Crystal; Symmetry; Case; Functional; Result; experiment
NiTi; P-6m2, No. 187; P = 7.5 GPa; DFT-PBEsol; "a-axis length 2.679 Å; cell length c 4.022 Å; density 7.079 g/cm3; mean distance to the closest neighbouring atom 2.537 Å; shortest Ni–X distance (X any atom) 2.537 Å"; NiTi (austenite, Pm-3m) at ambient pressure: density 6.45 g/cm³ (typical value for wire)
P2OSe2; P4/nmm, No. 129; -; DFT (LDA); cell volume per atom 16.1 Å³/atom; -
Ru2PtNi; P2/m; on the lattice of Fe2PtNi; DFT-PBEsol; magnetic moment 0.00 μB/atom; -
GaIn2As3; I-4m2, No. 119; -; DFT-PBEsol; cell volume per atom 26.3 Å³/atom; -